DFT results

Task: estimate the r²SCAN+rVV10 result for AgMn₂InSe₄ in #121.
Answer: ΔE to next VB (same spin) 0.04 eV

Q: What does r²SCAN+rVV10 give for RbCmSe₄ in #125?
A: The ΔE to next VB (same spin) is 0.56 eV.

Q: What does r²SCAN+U give for Fe₄OF₇ in #36?
A: The ΔE to next VB (same spin) is 0.00 eV and the energy distance to the opposite-spin VBM is 0.38 eV.

Q: What does r²SCAN+rVV10 give for Ir(HF₂)F₄ in #12?
A: The ΔE to next VB (same spin) is 0.41 eV.

Q: What does DFT (r2SCAN) give for Cu₂F₅ in #15?
A: The ΔE to next VB (same spin) is 0.91 eV.

Task: estimate the r²SCAN+rVV10 result for Cs₂Mn₃Te₄ in #72.
Answer: ΔE to next VB (same spin) 0.01 eV

Task: estimate the DFT (r2SCAN) result for Li₄Am(BO₃)₂ in #136.
Answer: ΔE to next VB (same spin) 0.00 eV

Q: What does r²SCAN+U give for Tl₂NiF₄ in #139?
A: The ΔE to next VB (same spin) is 0.00 eV.

Task: estimate the r²SCAN+rVV10 result for C8H9BCuF6N4 in P4/nbm.
Answer: ΔE to next VB (same spin) 0.35 eV

Q: What does r²SCAN+U give for Pb₄MnSb₃O₁₃ in #8?
A: The ΔE to next VB (same spin) is 0.58 eV.

Q: What does DFT (r2SCAN) give for Rb₄IrO₄ in #87?
A: The ΔE to next VB (same spin) is 0.59 eV.

Task: estimate the r²SCAN+U result for ZnV₄(PO₄)₆ in #2.
Answer: ΔE to next VB (same spin) 0.02 eV